Simulation summary

* La₂Ni₄ZnGe₃ [P4̄m2, No. 115]: r2SCAN (remark: metallic, and in good metals electrons carry most of the heat) B/G 3.10, compressional wave velocity 4.66 km/s, transverse speed of sound 2.21 km/s, average acoustic velocity 2.49 km/s, ΘD 288 K, lower limit of lattice thermal conductivity 0.76 W/mK
* Sn(PO₄)F [Pnma, No. 62]: r2SCAN B/G 1.56, compressional wave velocity 5.34 km/s, transverse speed of sound 3.14 km/s, average acoustic velocity 3.48 km/s, ΘD 443 K, lower limit of lattice thermal conductivity 1.2 W/mK
* NiO2 [P63mc]: r2SCAN+U+rVV10 B/G 1.60, compressional wave velocity 5.50 km/s, transverse speed of sound 3.21 km/s, average acoustic velocity 3.56 km/s, ΘD 499 K, lower limit of lattice thermal conductivity 1.5 W/mK
* LaCo₃SiB [P6/mmm, No. 191]: r2SCAN (remark: metallic, and in good metals electrons carry most of the heat) B/G 2.61, compressional wave velocity 5.83 km/s, transverse speed of sound 2.93 km/s, average acoustic velocity 3.29 km/s, ΘD 420 K, lower limit of lattice thermal conductivity 1.2 W/mK